Calculated properties

B3LYP-D4/C-PCM gives the first intermediate in the aqueous cleavage of the B-O bond of B(OH)2-OSi(OH)3 (a cluster model of borosilicate glass) by HF (1 further explicit water, etchant at 1 mol/L, associative path; at this point: adduct) a boron–oxygen separation along the bond to the leaving group of 1.462 Å, an internuclear separation R(B–F) of the new bond of 1.539 Å and an angle between the newly formed bond and the leaving-group bond of 104 deg.

B3LYP-D4/C-PCM predicts that the third transition state in the aqueous cleavage of the B-O bond of B(OH)2-OSi(OH)3 (a cluster model of borosilicate glass) by HF2⁻ (6 further explicit waters, etchant at 1 mol/L, associative path; at this point: B-O breaks) has a boron–oxygen separation along the bond to the leaving group of 1.914 Å and an imag. freq. (abs. value) of 202 cm^-1.